First-principles data

- monoclinic ordered ZrTe2Se0.5S0.5 (Pm): rVV10 volume 27 Å³/atom